Computed values

Crystal	System	Method	Remark	Em(ΔV/V0 = +1.5%, hydrostatic strain) [eV]	Migration energy at +2% biaxial strain in the (001) plane for the most favorable orientation [eV]	Diffusion barrier for the most favourable orientation under uniaxial [110] loading, strain -1% [eV]	Diffusion barrier for the most favourable orientation under uniaxial [110] loading, strain +1% [eV]
cubic CaF₂	diffusion of interstitial La, path: the lowest for long-range travel, charge +3	r²SCAN	not checked against measurements	3.076	2.852	3.227	3.156